DFT results

the gas-phase reaction Nb(NtBu)(NEt2)3 + NH3 → Nb(NtBu)(NH2)(NEt2)2 + HNEt2 by transition-state theory on r2SCAN-D4//PBE0-D3(BJ) (remark: not checked against measurements; the barrier from the reactants' complex may be much higher) => log10 of the reaction frequency per molecule (s⁻¹) in 100 Pa of co-reactant at 200 °C -1.9, log10 of the reaction frequency per molecule (s⁻¹) in 100 Pa of co-reactant at 300 °C -1.3, log10 of the reaction frequency per molecule (s⁻¹) in 100 Pa of co-reactant at 400 °C -0.8
the gas-phase reaction TiCl4 + H2S → TiCl3(SH) + HCl by transition-state theory on CCSD(T)//PBE0-D3(BJ) (remark: not checked against measurements; the barrier from the reactants' complex may be much higher) => log10 of the reaction frequency per molecule (s⁻¹) in 100 Pa of co-reactant at 200 °C -7.1, log10 of the reaction frequency per molecule (s⁻¹) in 100 Pa of co-reactant at 300 °C -5.3, log10 of the reaction frequency per molecule (s⁻¹) in 100 Pa of co-reactant at 400 °C -3.9
gas-phase reaction Ir(C5Me5)(chd) + H2 → IrH(chd) + C5Me5H, chd: 1,3-cyclohexadiene by transition-state theory on ωB97M-V//PBE0-D3(BJ) (remark: not checked against measurements; the saddle lies below the separated products; oxidative addition wasn't searched) => log10 of the reaction frequency per molecule (s⁻¹) in 100 Pa of co-reactant at 200 °C -17.9, log10 of the reaction frequency per molecule (s⁻¹) in 100 Pa of co-reactant at 300 °C -12.9, log10 of the reaction frequency per molecule (s⁻¹) in 100 Pa of co-reactant at 400 °C -9.4
the gas-phase reaction SiMe3(NEt2) + H2O → SiMe3(OH) + HNEt2 by transition-state theory on ωB97M(2)//PBE0-D3(BJ) (remark: not checked against measurements; the barrier from the reactants' complex may be much higher) => log10 of the reaction frequency per molecule (s⁻¹) in 100 Pa of co-reactant at 200 °C -8.1, log10 of the reaction frequency per molecule (s⁻¹) in 100 Pa of co-reactant at 300 °C -6.3, log10 of the reaction frequency per molecule (s⁻¹) in 100 Pa of co-reactant at 400 °C -5.1
the gas-phase reaction Ta(OMe)5 + H2O → Ta(OH)(OMe)4 + MeOH by transition-state theory on r2SCAN-D4//PBE0-D3(BJ) (remark: not checked against measurements; the saddle lies below the separated products; the reactants first form a complex; the barrier from the reactants' complex may be much higher) => log10 of the reaction frequency per molecule (s⁻¹) in 100 Pa of co-reactant at 200 °C 4.5, log10 of the reaction frequency per molecule (s⁻¹) in 100 Pa of co-reactant at 300 °C 4.0, log10 of the reaction frequency per molecule (s⁻¹) in 100 Pa of co-reactant at 400 °C 3.7
gas-phase reaction SbMe3 + NH3 → SbMe2(NH2) + CH4 by transition-state theory on ωB97M-V//PBE0-D3(BJ) (remark: not checked against measurements; the barrier from the reactants' complex may be much higher) => log10 of the reaction frequency per molecule (s⁻¹) in 100 Pa of co-reactant at 200 °C -18.6, log10 of the reaction frequency per molecule (s⁻¹) in 100 Pa of co-reactant at 300 °C -14.7, log10 of the reaction frequency per molecule (s⁻¹) in 100 Pa of co-reactant at 400 °C -12.0
gas-phase reaction Ta(OEt)5 + NH3 → Ta(NH2)(OEt)4 + EtOH by transition-state theory on ωB97M-V//PBE0-D3(BJ) (remark: not checked against measurements; the saddle lies below the separated products; the barrier from the reactants' complex may be much higher) => log10 of the reaction frequency per molecule (s⁻¹) in 100 Pa of co-reactant at 200 °C 0.2, log10 of the reaction frequency per molecule (s⁻¹) in 100 Pa of co-reactant at 300 °C 0.5, log10 of the reaction frequency per molecule (s⁻¹) in 100 Pa of co-reactant at 400 °C 0.8
gas-phase reaction RuCp(allyl)(CO) + H2 → Ru(allyl)H(CO) + CpH by transition-state theory on ωB97M(2)//PBE0-D3(BJ) (remark: not checked against measurements; the saddle lies below the separated products; far from the other functionals; oxidative addition wasn't searched) => log10 of the reaction frequency per molecule (s⁻¹) in 100 Pa of co-reactant at 200 °C -19.5, log10 of the reaction frequency per molecule (s⁻¹) in 100 Pa of co-reactant at 300 °C -15.0, log10 of the reaction frequency per molecule (s⁻¹) in 100 Pa of co-reactant at 400 °C -12.1
the gas-phase reaction Ir(allyl)(C2H4)2 + NH3 → Ir(NH2)(C2H4)2 + propene by transition-state theory on ωB97M-V//PBE0-D3(BJ) (remark: not checked against measurements; the barrier from the reactants' complex may be much higher) => log10 of the reaction frequency per molecule (s⁻¹) in 100 Pa of co-reactant at 200 °C -11.7, log10 of the reaction frequency per molecule (s⁻¹) in 100 Pa of co-reactant at 300 °C -9.4, log10 of the reaction frequency per molecule (s⁻¹) in 100 Pa of co-reactant at 400 °C -7.8
the gas-phase reaction SiH2Cl2 + NH3 → SiH2Cl(NH2) + HCl by transition-state theory on r2SCAN-D4//PBE0-D3(BJ) (remark: not checked against measurements; the saddle lies below the separated products; the barrier from the reactants' complex may be much higher) => log10 of the reaction frequency per molecule (s⁻¹) in 100 Pa of co-reactant at 200 °C -0.9, log10 of the reaction frequency per molecule (s⁻¹) in 100 Pa of co-reactant at 300 °C -0.3, log10 of the reaction frequency per molecule (s⁻¹) in 100 Pa of co-reactant at 400 °C 0.1
the gas-phase reaction Te(OEt)2 + NH3 → Te(NH2)(OEt) + EtOH by transition-state theory on ωB97M-V//PBE0-D3(BJ) (remark: not checked against measurements; the barrier from the reactants' complex may be much higher) => log10 of the reaction frequency per molecule (s⁻¹) in 100 Pa of co-reactant at 200 °C -6.3, log10 of the reaction frequency per molecule (s⁻¹) in 100 Pa of co-reactant at 300 °C -4.7, log10 of the reaction frequency per molecule (s⁻¹) in 100 Pa of co-reactant at 400 °C -3.6
gas-phase reaction ScBr3 + H2O → ScBr2(OH) + HBr by transition-state theory on ωB97M-V//PBE0-D3(BJ) (remark: not checked against measurements; the saddle lies below the separated products; the reactants first form a complex; the barrier from the reactants' complex may be much higher) => log10 of the reaction frequency per molecule (s⁻¹) in 100 Pa of co-reactant at 200 °C 5.3, log10 of the reaction frequency per molecule (s⁻¹) in 100 Pa of co-reactant at 300 °C 5.7, log10 of the reaction frequency per molecule (s⁻¹) in 100 Pa of co-reactant at 400 °C 5.8
gas-phase reaction WCl6 + H2 → WHCl5 + HCl by transition-state theory on r2SCAN-D4//PBE0-D3(BJ) (remark: not checked against measurements) => log10 of the reaction frequency per molecule (s⁻¹) in 100 Pa of co-reactant at 200 °C -10.4, log10 of the reaction frequency per molecule (s⁻¹) in 100 Pa of co-reactant at 300 °C -7.8, log10 of the reaction frequency per molecule (s⁻¹) in 100 Pa of co-reactant at 400 °C -5.9
the gas-phase reaction Hf(NEt2)4 + NH3 → Hf(NH2)(NEt2)3 + HNEt2 by transition-state theory on ωB97M-V//PBE0-D3(BJ) (remark: not checked against measurements; the barrier from the reactants' complex may be much higher) => log10 of the reaction frequency per molecule (s⁻¹) in 100 Pa of co-reactant at 200 °C -0.5, log10 of the reaction frequency per molecule (s⁻¹) in 100 Pa of co-reactant at 300 °C -0.1, log10 of the reaction frequency per molecule (s⁻¹) in 100 Pa of co-reactant at 400 °C 0.3
gas-phase reaction SiMe3(OEt) + NH3 → SiMe2(NH2)(OEt) + CH4 by transition-state theory on ωB97M(2)//PBE0-D3(BJ) (remark: not checked against measurements; the barrier from the reactants' complex may be much higher) => log10 of the reaction frequency per molecule (s⁻¹) in 100 Pa of co-reactant at 200 °C -20.3, log10 of the reaction frequency per molecule (s⁻¹) in 100 Pa of co-reactant at 300 °C -16.3, log10 of the reaction frequency per molecule (s⁻¹) in 100 Pa of co-reactant at 400 °C -13.5
the gas-phase reaction As(OiPr)3 + NH3 → As(NH2)(OiPr)2 + iPrOH by transition-state theory on ωB97M(2)//PBE0-D3(BJ) (remark: not checked against measurements; the barrier from the reactants' complex may be much higher) => log10 of the reaction frequency per molecule (s⁻¹) in 100 Pa of co-reactant at 200 °C -10.1, log10 of the reaction frequency per molecule (s⁻¹) in 100 Pa of co-reactant at 300 °C -8.0, log10 of the reaction frequency per molecule (s⁻¹) in 100 Pa of co-reactant at 400 °C -6.5
gas-phase reaction GaH3 + NH3 → GaH2(NH2) + H2 by transition-state theory on r2SCAN-D4//PBE0-D3(BJ) (remark: not checked against measurements; the barrier from the reactants' complex may be much higher) => log10 of the reaction frequency per molecule (s⁻¹) in 100 Pa of co-reactant at 200 °C -1.8, log10 of the reaction frequency per molecule (s⁻¹) in 100 Pa of co-reactant at 300 °C -0.9, log10 of the reaction frequency per molecule (s⁻¹) in 100 Pa of co-reactant at 400 °C -0.2
gas-phase reaction IrH(PF3)4 + NH3 → Ir(NH2)(PF3)4 + H2 by transition-state theory on PBE0-D3(BJ) (remark: not checked against measurements; a lower saddle may have been missed; the barrier from the reactants' complex may be much higher) => log10 of the reaction frequency per molecule (s⁻¹) in 100 Pa of co-reactant at 200 °C -32.1, log10 of the reaction frequency per molecule (s⁻¹) in 100 Pa of co-reactant at 300 °C -25.7, log10 of the reaction frequency per molecule (s⁻¹) in 100 Pa of co-reactant at 400 °C -21.3
gas-phase reaction WCl5 + SiH4 → WHCl4 + SiH3Cl by transition-state theory on r2SCAN-D4//PBE0-D3(BJ) (remark: not checked against measurements; spin-orbit coupling is treated only roughly) => log10 of the reaction frequency per molecule (s⁻¹) in 100 Pa of co-reactant at 200 °C -4.3, log10 of the reaction frequency per molecule (s⁻¹) in 100 Pa of co-reactant at 300 °C -3.0, log10 of the reaction frequency per molecule (s⁻¹) in 100 Pa of co-reactant at 400 °C -2.1
gas-phase reaction SeEt2 + H2O → SeEt(OH) + C2H6 by transition-state theory on ωB97M-V//PBE0-D3(BJ) (remark: not checked against measurements; the barrier from the reactants' complex may be much higher) => log10 of the reaction frequency per molecule (s⁻¹) in 100 Pa of co-reactant at 200 °C -36.5, log10 of the reaction frequency per molecule (s⁻¹) in 100 Pa of co-reactant at 300 °C -29.6, log10 of the reaction frequency per molecule (s⁻¹) in 100 Pa of co-reactant at 400 °C -24.7
gas-phase reaction In(NEtMe)3 + H2O → In(NEtMe)2(OH) + HNEtMe by transition-state theory on CCSD(T)//PBE0-D3(BJ) (remark: not checked against measurements; the saddle lies below the separated products; the reactants first form a complex; the barrier from the reactants' complex may be much higher) => log10 of the reaction frequency per molecule (s⁻¹) in 100 Pa of co-reactant at 200 °C 6.9, log10 of the reaction frequency per molecule (s⁻¹) in 100 Pa of co-reactant at 300 °C 6.0, log10 of the reaction frequency per molecule (s⁻¹) in 100 Pa of co-reactant at 400 °C 5.4
gas-phase reaction ZrH4 + NH3 → ZrH3(NH2) + H2 by transition-state theory on ωB97M-V//PBE0-D3(BJ) (remark: not checked against measurements; the reactants first form a complex; the barrier from the reactants' complex may be much higher) => log10 of the reaction frequency per molecule (s⁻¹) in 100 Pa of co-reactant at 200 °C 6.1, log10 of the reaction frequency per molecule (s⁻¹) in 100 Pa of co-reactant at 300 °C 5.7, log10 of the reaction frequency per molecule (s⁻¹) in 100 Pa of co-reactant at 400 °C 5.5
gas-phase reaction Co(MeCp)(cod) + NH3 → Co(NH2)(cod) + MeCpH, cod: 1,5-cyclooctadiene by transition-state theory on ωB97M(2)//PBE0-D3(BJ) (remark: not checked against measurements; the saddle lies below the separated products; far from the other functionals; a ground state's spin is unsure; the products need a change of spin; the barrier from the reactants' complex may be much higher) => log10 of the reaction frequency per molecule (s⁻¹) in 100 Pa of co-reactant at 200 °C -29.3, log10 of the reaction frequency per molecule (s⁻¹) in 100 Pa of co-reactant at 300 °C -22.2, log10 of the reaction frequency per molecule (s⁻¹) in 100 Pa of co-reactant at 400 °C -18.1
gas-phase reaction Cu(dmap)2 + H2 → CuH(dmap) + Hdmap, dmap: 1-dimethylamino-2-propoxo by transition-state theory on r2SCAN-D4//PBE0-D3(BJ) (remark: not checked against measurements; the saddle lies below the separated products; oxidative addition wasn't searched) => log10 of the reaction frequency per molecule (s⁻¹) in 100 Pa of co-reactant at 200 °C -7.0, log10 of the reaction frequency per molecule (s⁻¹) in 100 Pa of co-reactant at 300 °C -5.1, log10 of the reaction frequency per molecule (s⁻¹) in 100 Pa of co-reactant at 400 °C -3.8